DFT results

Formula  System  Theory  Minimum molecule–inhibitor H–H distance [Å]  Elevation of the precursor's Ti above the highest non-hydrogen atom of the undisturbed layer [Å]  net QTAIM (Bader) charge of the adsorbed species [e]
clean ruthenium (0001) surface  tetrakis(dimethylamido)titanium adsorbed on a full inhibitor layer of acetic acid (bound by AcOH → C2H3O2* + ½ H2; 7.6 per nm²), less one molecule per cell,, 1.57 nm² cell  r2SCAN+rVV10  2.19  4.0  0.01